First-principles data

compound & symmetry & system & theory & remark & result \\
\hline
PtSn$_{4}$ & Ccce & substitutional Pd impurity at the Pt site, x_Pd = 16.7% & GGA-PBE & - & average distance from the impurity site to the 8 nearest atoms 2.835 Å \\
Sr$_{2}$ZrSnO$_{6}$ & I4/m & substitutional Sc impurity at the Sr site, 1/6 substitution & GGA-PBEsol & doubtful: the cell, or its vacuum, may be too small for this result & average distance from the impurity site to the 8 nearest atoms 2.580 Å \\
CuBiOTe & P4/nmm & substitutional Pb impurity at the Cu site, 1/8 substitution & GGA-PBE & - & average distance from the impurity site to the 8 nearest atoms 3.222 Å; per-atom volume change ΔV/V$_{0}$ 7.752 % \\
Tl$_{2}$PdCl$_{4}$ & P4/mmm & substitutional Zn impurity at the Tl site, 1/8 substitution & GGA-PBE & - & average distance from the impurity site to the 8 nearest atoms 2.884 Å; per-atom volume change ΔV/V$_{0}$ 0.079 % \\